DFT results

## Ir3Sn7 in Im-3m, structure optimized with r2SCAN
HSE06 + Boltzmann transport with a constant mean free path results
remark: the same calculation in r2SCAN missed its lab check; its Fermi surface is small, so slight doping could change this greatly
Hall carrier density at 295 K from the absolute value of the average Hall coefficient: 0.0147 ×10²² cm⁻³
μ_H/λ at 295 K (mean free path λ in nm): 12.2 cm²/Vs